Simulation summary

At the GGA-PBE level, a sheet of Zr2VWS8 (remark: not the ground state; doubtful) shows a magnetization M of 0.13 μ_B/atom. At the r²SCAN level, a (001)-oriented surface of fcc nickel (film thickness 15.8 Å) shows a magnetization M of 0.75 μ_B/atom. At the revTPSS level, a freestanding sheet of ordered Sn0.5Ge0.5CrTe3 shows a magnetization M of 0.60 μ_B/atom. At the r²SCAN level, a (001)-oriented surface of rutile vanadium dioxide (film thickness 4.3 Å) shows a magnetization M of 0.11 μ_B/atom. According to GGA-PBE, a (010)-oriented surface of O4TiV (Cmmm) (film thickness 9.9 Å) has a magnetization M of 0.17 μ_B/atom. At the GGA-PBEsol level, the (010) surface of FeNiB2 (Amm2) (4.3 Å film) shows a magnetization M of 0.34 μ_B/atom. At the LDA level, a (0001)-oriented slab of Co2Fe (thickness ≈ 12 Å, indexed as {111} in the underlying cubic cell, Pd substituted for the outermost Co) shows a magnetization M of 1.52 μ_B/atom. According to revPBE, Cu2F5Li (Cmcm) has a magnetization M of 0.25 μ_B/atom. At the GGA-PBEsol level, a (110)-oriented surface of CoMn2Ni (P4/mmm) (film thickness 4.0 Å) shows a magnetization M of 2.16 μ_B/atom. According to GGA-PBE, the (100) surface of FeMoAs2 (Pmn21) (10.0 Å film) has a magnetization M of 0.60 μ_B/atom. According to r²SCAN, a (110)-oriented surface of B2 CoSi (film thickness 17.7 Å) has a magnetization M of 0.41 μ_B/atom. According to rev-vdW-DF2, a sheet of H2FeO2 (P-3m1) (3 layers) has a magnetization M of 0.80 μ_B/atom. According to GGA-PBEsol, the (001) surface of MnFe2Ni3 (P2/m) (6.1 Å film) has a magnetization M of 1.75 μ_B/atom. According to GGA-PBEsol, the (110) surface of Co (Fm-3m) (7.4 Å film) has a magnetization M of 1.70 μ_B/atom. According to GGA-PBE, a freestanding sheet of nickel chromate has a magnetization M of 0.33 μ_B/atom. At the GGA-PBEsol level, the (110) surface of Ru2FeSn (Fm-3m) (8.7 Å film) shows a magnetization M of 0.90 μ_B/atom. According to BLYP, a (110)-oriented surface of CoMnNiPd (Pmm2) (film thickness 6.3 Å) has a magnetization M of 1.62 μ_B/atom. According to GGA-PBE, HfIrO8VW (Pmmm) has a magnetization M of 0.12 μ_B/atom. According to HSE03, thortveitite-type Mn2P2O7 (C2/m) has a magnetization M of 0.91 μ_B/atom. At the HSEsol level, a (101)-oriented surface of protactinium tetrabromide (I41/amd) (film thickness 5.9 Å) shows a magnetization M of 0.20 μ_B/atom. At the r²SCAN level, NaFeO2 (R-3m) shows a magnetization M of 1.25 μ_B/atom. According to LDA, AgAl2Co (P4/mmm) has a magnetization M of 0.08 μ_B/atom. According to optB88-vdW, CoSb2Te4 (R-3m) has a magnetization M of 0.10 μ_B/atom. At the GGA-PBE level, the (11-20) surface of WCo (P-6m2) (5.4 Å film) shows a magnetization M of 0.32 μ_B/atom. According to GGA-PBEsol, the (110) surface of Cs2NiO2 (I4/mmm) (9.2 Å film) (remark: doubtful) has a magnetization M of 0.40 μ_B/atom. At the GGA-PBE level, the (110) surface of HfCoSi (F-43m) (4.1 Å film) shows a magnetization M of 0.00 μ_B/atom. According to GGA-PBEsol, the (110) surface of NiCu (C2/m) (7.1 Å film) has a magnetization M of 0.22 μ_B/atom. At the HSE level, a (110)-oriented slab of iron antimonate (roughly 7 angstroms thick, using the ordered phase's crystallographic axes) shows a magnetization M of 0.39 μ_B/atom. According to GGA-PBEsol, Nb2O8TaTi (Pmmm) has a magnetization M of 0.01 μ_B/atom. According to LDA, HfO8Ti2V (P2/m) has a magnetization M of 0.08 μ_B/atom. According to GGA-PBE, a (001)-oriented surface of Fe6Mn (C2/m) (film thickness 16.9 Å) (remark: doubtful) has a magnetization M of 1.12 μ_B/atom. According to GGA-PBE, the (10-10) surface of VSe (P63/mmc) (15.8 Å film) has a magnetization M of 1.02 μ_B/atom.